Calculated properties

| Compound | Space group | System | Method | Remark | Energy of substitution [eV] |
|---|---|---|---|---|---|
| PtFeTi2Sb2 | Fdd2, #43 | Si substituting for Sb, 1/8 substitution | MACE-MPA-0+D3(BJ) (machine-learned potential) | - | 0.10 |
| Mn3Ru3ZnP4 | P-6m2 | B substituting for P (9-fold site), 1 in 12 | vdW-DF2 | doubtful: it includes the strain energy of another functional's geometry | 0.52 |